First-principles data

| crystal | symmetry | case | theory | remark | result | expt. |
|---|---|---|---|---|---|---|
| cubic GeB₃O₆ | No. 205 | - | r²SCAN | - | K0 8 GPa | - |
| VAgAl | P4/nmm | - | r²SCAN | - | mean atomic volume 15.1 Å3/atom | - |
| tetragonal ThTeS | No. 129 | - | r²SCAN | - | K0 81 GPa | - |
| monoclinic AlBeCsTe₃ | No. 15 | - | HSE | - | calculated Eg^dir 2.82 eV; calculated fundamental gap including spin–orbit effects 2.54 eV | - |
| monoclinic LuTmCl₆ | No. 15 | - | r²SCAN | - | mean atomic volume 30.8 Å3/atom | - |
| tetragonal Si₁₅C₁₇(110) surface | No. 111 | - | r²SCAN | may be polar | E_surf 2.97 J/m^2 | - |
| VF2 | P-3m1 | - | r2SCAN+U+rVV10 | - | D_calc 4.04 g/cm^3; formation energy with respect to competing phases 104 meV per atom | VF2 (tetragonal, P42/mnm): density 3960 kg/m³ |
| orthorhombic Pa₃Y₃Ge₂Si₉ | No. 25 | Heᵢ defect | r²SCAN | - | E_bind (single He interstitial) -1.02 eV; relaxation volume of one He interstitial 4.7 Å3; M_tot(host cell + one He atom) − M_tot(host cell) 0.00 μB | - |
| Y2Ru3Ga | R-3m | - | r²SCAN | - | mean atomic volume 17.9 Å3/atom | - |
| cubic NdCsTe₂ | No. 227 | - | HSE | 4f levels left out | calculated bandgap 1.66 eV | - |
| orthorhombic Nb₂N₃(013) surface | No. 70 | - | r²SCAN | - | E_surf 1.01 J/m^2 | - |
| trigonal KSb₃O₈ | No. 164 | - | HSE | - | magnetic moment per atom 0.00 Bohr magnetons per atom | - |
| rhombohedral LaK₂Sb₄O₁₂Cl | No. 148 | - | r2SCAN+rVV10 | - | D_calc 4.61 g/cm^3; formation energy with respect to competing phases 7 meV per atom; atomisation energy per atom 4.67 eV atom⁻¹ | - |
| orthorhombic MnPO₄ | No. 63 | - | r2SCAN+U | - | D_calc 3.83 g/cm^3; formation energy with respect to competing phases 15 meV per atom; total density of states (TDOS) at EF 0.01 per eV per atom | MnPO4 (purpurite, Pnma): density 3.4 g/cm³ |
| tetragonal BeGeAs₂ | No. 122 | Hᵢ defect | r2SCAN, against HSE06's band edges | - | donor level below the CBM 0.34 eV; defect acceptor level above the valence band edge 0.95 eV; energy separation between the deepest defect level and the nearest band edge 0.34 eV; defect formation energy of interstitial hydrogen in the +1 charge state for EF at the top of the valence band 1.48 eV | - |
| ZnBe2O3 | Fdd2 | - | HSE | - | calculated bandgap 5.61 eV | - |